Simulation summary

[PBEsol on HSE06 geometries] hexagonal gallium(III) nitride, Ca replacing Ga (CaGa), charge 0, spin 1/2, about Cs symmetry, nucleus: Ga with 4 N at 1.92 to 1.98 Å, 1.98 Å from the atom with the most spin: C_Q(⁶⁹Ga) = 16.5 MHz, integrated spin magnetization in the atom's Voronoi volume = 0.000 electrons